[HSE06 ΔSCF on r2SCAN+rVV10 geometries] amorphous SiO2 with 4.1 OH per nm², Sb atom (in C2H5OSb; bonded to O, and to 2 O of the surface) of the adsorbed product of the step O-H* + O-Sb(OEt)2* → (O)2Sb(OEt)* + EtOH (earlier: Sb(OEt)3 binds at O-H and loses OEt as EtOH), coverage 0.69 per nm² (remark: not checked against measurements; one small patch, and a learned potential made the glass; the surface is metastable, as it has a lower form; the product may have lower forms; less sure, as electrons probably drifted into a level that the hole pulls down): core-level Sb 3d5/2 binding-energy shift (relative to Sb bonded to 3 O in gaseous Sb(OEt)3) = 0.52 eV
[collision-limit rate theory on CCSD(T)//ωB97X-D3(BJ)] IrCl3 + CH3CH(CH3)OH → Ir(CH3CH(CH3)O)Cl2 + HCl (protonolysis, gas phase) (remark: the same calculation in ωB97M-V missed its lab check on rates; no saddle was found, and the real rate may be far lower; needs a change of spin, so may be far slower; the pair may be trapped as a complex; strong spin-orbit coupling is left out): upper bound on log10(k∞/cm³ molecule⁻¹ s⁻¹) on the singlet surface at 100 °C = -11.6, upper bound on log10(k∞/cm³ molecule⁻¹ s⁻¹) on the singlet surface at 200 °C = -11.7, upper bound on log10(k∞/cm³ molecule⁻¹ s⁻¹) on the singlet surface at 300 °C = -11.7, upper bound on log10(k∞/cm³ molecule⁻¹ s⁻¹) on the singlet surface at 400 °C = -11.8
[PBEsol with a finer k-mesh on r2SCAN+rVV10 geometries] ferroelectric o-phase (Pca21) HfO2 (001) layer between two grounded Ti-terminated TiN (111) contacts, 8 cation planes thick, rock-salt TiN strained to fit the film, abrupt single-domain model, polarization counted from cubic fluorite, with 1 O removed for each outermost cation at its top interface, at the bottom electrode (remark: the same calculation in r2SCAN+rVV10 missed its lab check; electrons in the film probably pin an interface's barrier; includes any change in the interface's bonding): ΔΦB for electrons (P away from electrode − P toward electrode) = -0.25 eV
[HSE06 on r2SCAN geometries] amorphous InGaZnO4 (cooled at 3 K/ps), O atom (bonded to 1 In, 1 Ga and 1 Zn; 2.73 Å from the defect) at an O vacancy holding one H (charge -1; as H on metal; the missing O was bonded to 1 In, 1 Ga and 2 Zn; nearest metals Zn at 1.3 Å, Ga at 1.9 Å, Zn at 1.9 Å, In at 2.6 Å and Ga at 3.2 Å) (remark: such values missed their lab check; a learned potential made the glass; it may ionize in a larger cell; metals trap two of the electrons, and in HSE06 such forms are almost never as stable as charge +1; the sign means little, as η is near 1): ¹⁷O C_Q = 4.34 MHz
[r2SCAN on r2SCAN+rVV10 geometries] BPSG with an atomic ratio B:P:Si = 3:2:14 (modeled as Si28B6P4O75), reaction B-O + H2S → B-SH + H-O of one molecule with one B-O bond, at one 1.36 Å bond picked for a low product, with the attacked B bonded to 3 O, and the leaving O to 1 B and 1 Si at an angle of 149° to the bond (remark: not checked against measurements; the glass is a bond-switching model): reactant complex energy with respect to the isolated molecule and the empty glass = 0.00 eV
[LAK on r2SCAN geometries] amorphous In-Ga-Zn oxide (In:Ga:Zn = 2:1:3), Zn atom (bonded to 5 O; 2.61 Å from the defect) at an O vacancy holding two H (charge +2; as one H on metal and a hydroxyl; the missing O was bonded to 3 In and 1 Zn; nearest metals In at 2.0 Å, Zn at 2.3 Å, In at 2.4 Å, In at 2.8 Å and Zn at 2.8 Å) (remark: such values missed their lab check; a learned potential made the glass): electric quadrupole interaction constant C_Q(⁶⁷Zn) = 13.7 MHz
[optB88-vdW//rev-vdW-DF2] elementary step SiH4* + Cl* ⟶ SiH3* + HCl* on Cl-precovered Mo(321) at 7.2 Cl per nm², 1.11 nm² cell (remark: the same calculation in rev-vdW-DF2 missed its lab check on clean surfaces' barriers; an adsorbed state may be short-lived; it may split as it lands; the barrier may be far too high, as the path may not begin at the reactant's lowest pose; the layer rearranges into a higher form than its reference, and a lower one may exist; the path's real top is probably higher; a lower path, on which other bonds change too, may exist; only an estimate, as no saddle converged): activation energy Ea (reference: reactants adsorbed separately) = 3.18 eV
[non-spin-polarized r2SCAN+rVV10//rev-vdW-DF2] reaction Al(CH3CH(CH2)CH3)* → Al* + CH3CH(CH2)CH3* on η2-CuAl(001) (remark: the same calculation in rev-vdW-DF2 missed its lab check; these minima needn't be the lowest): ΔE‡_fwd relative to the local minimum adjoining the TS on the reactant side = 0.192 eV, reverse Ea from the product-side minimum next to the TS = -0.033 eV
[PBEsol ΔSCF on r2SCAN geometries] 2H-MoS2, pair made of an interstitial hydrogen atom and a titanium-on-molybdenum substitution (H_i–Ti_Mo), 2H polytype, at the measured lattice, charge -1, atom: S with 1 H at 1.36 Å, 2 Mo at 2.38 Å and 1 Ti at 2.39 Å, 1.4 Å from the defect (remark: such values missed their lab check, which had only other elements): S 2p core-level shift (CLS) referenced to the ideal bulk crystal = 0.85 eV
[harmonic transition-state theory on r2SCAN+rVV10//rev-vdW-DF2] reaction C2H2* + O* → CHC* + OH* on the Ir(100) surface (remark: the same calculation in rev-vdW-DF2 missed its lab check on barriers): log₁₀(k1/s⁻¹), forward step, per site with θ = 1 for each adsorbed reactant, T = 200 °C = -0.2, log₁₀(k1/s⁻¹), forward step, per site with θ = 1 for each adsorbed reactant, T = 300 °C = 2.1, log₁₀(k1/s⁻¹), forward step, per site with θ = 1 for each adsorbed reactant, T = 400 °C = 3.7, log10(k_rev/s⁻¹) at 300 °C, per site at unit coverages = 2.6
[r2SCAN ΔSCF on r2SCAN+rVV10 geometries] clean (100) surface of silicon with p(2×2) ordering of buckled dimers, C atom (in C4H12NSi; bonded to 2 H, N and C; one of 2 alike) of reacted SiH2(NEt2)2 (split into C4H12NSi (on Si) and C4H10N (on Si)), coverage 0.42 per nm² (remark: not checked against measurements; other products may be lower): C 1s CLS relative to the free SiH2(NEt2)2 molecule, C bound to 2 H, N and C = 0.00 eV, initial-state part of the C 1s shift (relative to C bonded to 2 H, N and C in gaseous SiH2(NEt2)2) = 1.78 eV, final-state (screening) part of the C 1s shift (relative to C bonded to 2 H, N and C in gaseous SiH2(NEt2)2) = -1.78 eV
[r2SCAN+rVV10] 8-formula-unit perovskite CaTiO3 cell containing 1 Mg and 1 W in place of Ti atoms, lowest arrangement found, stress-free, space group P1 (remark: not checked against measurements): effective number of neighbours coordinating titanium = 5.8, largest deviation of Ti from its ideal lattice site = 0.10 angstrom, ⟨W–X⟩ bond length = 1.912 angstrom, minimum bond length around W = 1.878 angstrom, effective number of neighbours coordinating tungsten = 6, largest deviation of W from its ideal lattice site = 0.01 angstrom
[r2SCAN] Be diffusion in fcc Rh (bulk) (remark: this method missed its lab check): ΔE_sub of Be relative to the most stable Be state there = 0.00 eV, relative energy of the substitutional Be–vacancy pair on Rh sites, referenced to the most stable Be state there = 1.79 eV, energy of the Be interstitial/interstitialcy relative to the lowest-energy Be configuration there = 1.32 eV
[HSE06 on r2SCAN geometries] amorphous In-Ga-Zn oxide (In:Ga:Zn = 2:3:1), Ga atom (bonded to 5 O; 3.88 Å from the defect) at interstitial H (charge -1; as H on metal; nearest metals Ga at 1.7 Å, Zn at 1.7 Å, Ga at 2.5 Å, In at 3.5 Å and In at 3.6 Å) (remark: such values missed their lab check; a learned potential made the glass; usually not the lowest form at this charge; includes a lasting rearrangement of the glass): ⁷¹Ga quadrupole coupling C_Q (eQV_zz/h) = 24.7 MHz
[optB88-vdW//rev-vdW-DF2] reaction Ru(PhEt)(chd)* → Ru(cyclo[CH2CHCHCHCHCH])(PhEt)* + H* on Ru(10-15) precovered with 5.9 O per nm², 1.69 nm² cell, PhEt: ethylbenzene, chd: 1,3-cyclohexadiene (remark: the same calculation in rev-vdW-DF2 missed its lab check on clean surfaces' barriers; the layer rearranges into a higher form than its reference, and a lower one may exist; the search may have missed a lower arrangement of the layer): Ea,app (from the gas-phase reactant) = -3.18 eV, difference in gas-referenced transition-state energy between the covered and clean surfaces (covered − clean) = 1.88 eV
[HSE06] m-ZrO2, pair made of a nitrogen-on-oxygen substitution and a germanium-on-zirconium substitution (N_O–Ge_Zr), charge 0, spin 1/2, on the O site with 3 Zr at a mean 2.09 Å, about C1 symmetry, nucleus: O with 3 Zr at 2.05 to 2.17 Å, 2.81 Å from the atom with the most spin (remark: this charge is never the stable one): principal component of A(¹⁷O) with the smallest absolute value = -5.29 MHz, intermediate-magnitude principal value of the ¹⁷O hyperfine tensor = -5.55 MHz, oxygen-17 hyperfine interaction tensor eigenvalue farthest from zero = -20.9 MHz, core spin-polarisation contribution to A_iso(¹⁷O) = 4.15 MHz